Computed values

Calculations on the reaction Hf(NMe2)4 → HfC8H24N4(H)* (in which the surface's O-H bond parts, with what it took from the surface in brackets; Hf(NMe2)4 = tetrakis(dimethylamido)hafnium) at a full inhibitor layer of 1-hexyne (bound by BuCCH + OH* → C6H9* + H2O; 5.0 per nm²) on amorphous HfO2 with 6.7 OH per nm² (1.19 nm² cell) with ωB97M-V//r²SCAN+rVV10 (remark: not checked against measurements; a higher saddle may lie on the way; an unconfirmed saddle; one patch of a glass that a learned potential made; the inhibitors move aside, over an unknown barrier) yield a ΔE‡ relative to the separated reactants of 1.58 eV and an activation energy E<sub>a</sub> referenced to the adsorbed state of 2.46 eV.

With optB88-vdW//r²SCAN+rVV10, we obtain for the reaction Hf(MeCp)2Me(OMe) → C14H19HfO* + H* (by C-H scission; Hf(MeCp)2Me(OMe) = methoxo(methyl)bis(methylcyclopentadienyl)hafnium) on Ru(0001) precovered with one monolayer of H in threefold fcc hollows (1.01 nm² supercell) (remark: r2SCAN+rVV10 missed its lab check on barriers) a ΔE‡ relative to the separated reactants of 0.70 eV.